First-principles data

Formula	Symmetry	System	Functional	Remark	Result
γ-CuMoO₄	-	(001) surface plane, O-terminated, with O, Cu, O, O, Mo, Cu, O, O, Mo, 2 O, O and O beneath	r²SCAN	-	depth of empty surface states below the conduction band minimum 0.34 eV; isotropic part of the surface stress tensor (positive for tension) -0.5 N/m
InAsS₄	I4̄	S monovacancy (V_S)	DD-RSH-CAM	-	(1+/2+) double donor level above the valence band 0.88 eV; (1+/2+) double donor level below the conduction band 2.69 eV; (0/1+) donor level above the valence band 1.02 eV; (0/1+) donor level below the conduction band 2.55 eV; (1-/0) acceptor level above the valence band 2.69 eV; (1-/0) acceptor level below the conduction band 0.88 eV
half-Heusler HoPdBi	-	(111) surface plane, Bi-terminated, with Pd beneath	r²SCAN	-	workfunction 4.88 eV
Cd₃Te₂Se	Cc	(101) surface plane, Cd-terminated, with CdTe₂Se beneath, from the bulk band edges	r2SCAN+rVV10	-	EA 4.58 eV
monoclinic ZrO₂	P2₁/c	Cl–Sc complex (Cl_O–Sc_Zr)	HSE	the host may rearrange around Cl_O–Sc_Zr(+4)	μ_spin(q = +4) 0 Bohr magnetons
stannite-type Cu₂CdSiTe₄	-	(110) surface plane, CdSiTe₂-terminated, with Te beneath, from the bulk band edges	HSE	-	EA 3.93 eV
α-quartz SiO₂	P3₂21	Al–Mg complex (Al_Si–Mg_Si)	r²SCAN	the host may rearrange around Al_Si–Mg_Si(0)	(1-/0) acceptor level above the valence band 1.53 eV
Sm-Au-Bi compound Sm₃Au₃Bi₄	I4̄3d	Zr atom occupying a Sm lattice site (Zr_Sm), under the most favorable growth conditions for the defect	r2SCAN+rVV10 with HSE06 band edges	-	defect formation energy at mid-gap 0.70 eV
Cu2In2SeS3	C2	Cr on Cu's site	r2SCAN with HSE06 band edges	-	(0/1+) donor level above the valence band 0.92 eV; (0/1+) donor level below the conduction band 0.16 eV
Ca₇NbSi₂N₉	P2₁/m	(010) surface plane, Ca-terminated, with 2 Ca beneath	r²SCAN	-	surface energy per unit area 1.53 J/m²
Mn-Pd compound MnPd₅	P6̄2m	(0001) surface plane, terminated by 3 Pd, with MnPd₂ beneath and, on the other side, MnPd₂-terminated, with 3 Pd beneath	r²SCAN	-	mean surface excess energy per unit area 1.48 J/m²; average tensile surface stress (τ11 + τ22)/2 2.2 N/m
L10 NiPt	P4/mmm	(101) surface, ending in NiPt over NiPt	r²SCAN	-	magnetization integrated within the sphere around each topmost Ni atom 1.07 Bohr magnetons; magnetization integrated within the sphere around each topmost Pt atom 0.35 Bohr magnetons
HgIn4P4S	R3m	Hg vacancy	HSE	-	(1-/2+) transition level above the valence band 0.42 eV; (1-/2+) transition level below the conduction band 0.75 eV; (2-/1-) double acceptor level above the valence band 0.65 eV; (2-/1-) double acceptor level below the conduction band 0.51 eV
rubidium zinc hydride (Rb₂ZnH₄)	Pnma	Li in an interstitial position (Liᵢ), chemical potential limit: equilibrium with host decomposition phases	r2SCAN with HSE06 band edges	-	defect formation energy at mid-gap 0.47 eV
tantalum aluminum carbide (Ta₅Al₃C)	P6₃/mcm	(101̄1) surface plane, terminated by half a plane of TaAl, with Ta₂C beneath	r²SCAN	-	workfunction 4.09 eV
corundum (Al₂O₃)	-	Mg atom occupying an Al lattice site (Mg_Al), under the most favorable growth conditions for the defect	r2SCAN with HSE06 band edges	further charges may be stable	formation energy at the VBM for charge state +1 2.58 eV; formation energy at the VBM for charge state 0 2.05 eV; formation energy at the VBM for charge state -1 3.65 eV